Computed values

## Zr₂₁S₈ (space group I4/m)
r2SCAN meta-GGA results
elastic stiffness C11: 203 GPa
elastic stiffness C12: 84.2 GPa
elastic stiffness C13: 93.7 GPa
elastic stiffness C33: 183 GPa
elastic stiffness C44: 61.3 GPa
elastic stiffness C66: 60.1 GPa

## zinc fluorogermanate (space group R3̄)
r2SCAN meta-GGA results
elastic stiffness C15: -8.4 GPa

## Mn(H₂PO₄)₂·4H₂O (space group P1̄)
r2SCAN+U+rVV10 results
elastic stiffness C11: 47.8 GPa
elastic stiffness C12: 22.4 GPa
elastic stiffness C13: 19.0 GPa
elastic stiffness C22: 64.2 GPa
elastic stiffness C23: 28.0 GPa
elastic stiffness C33: 56.3 GPa

## AgTe₂S (space group Cm)
r2SCAN+rVV10 results
elastic stiffness C46: 1.0 GPa

## MgPd5Te (space group P4/mmm)
r2SCAN meta-GGA results
elastic stiffness C11: 182 GPa
elastic stiffness C12: 99.5 GPa
elastic stiffness C13: 119 GPa
elastic stiffness C33: 176 GPa
elastic stiffness C44: 71.1 GPa
elastic stiffness C66: 56.6 GPa

## Y₂MgHf (space group P4/mmm)
r2SCAN meta-GGA results
elastic stiffness C11: 94.6 GPa
elastic stiffness C12: 11.2 GPa
elastic stiffness C13: 41.7 GPa
elastic stiffness C33: 73.7 GPa
elastic stiffness C44: 49.3 GPa
elastic stiffness C66: 24.7 GPa

## In₂(BF₄)F (space group Cm)
r2SCAN+rVV10 results
elastic stiffness C44: 10.5 GPa
elastic stiffness C55: 8.4 GPa
elastic stiffness C66: 9.7 GPa
elastic stiffness C15: 0.3 GPa
elastic stiffness C25: -1.2 GPa
elastic stiffness C35: 6.7 GPa

## nickel(II) perrhenate (space group C2/m)
r2SCAN+U+rVV10 results
elastic stiffness C44: 35.0 GPa
elastic stiffness C55: 19.5 GPa
elastic stiffness C66: 32.3 GPa
elastic stiffness C15: 2.7 GPa
elastic stiffness C25: -11.2 GPa
elastic stiffness C35: -6.1 GPa